Simulation summary

Q: What does MACE-MPA-0 (machine-learned potential) give for Heusler Ru2HfSn (Fm-3m)?
A: The atomic volume is 16.4 Å³ per atom.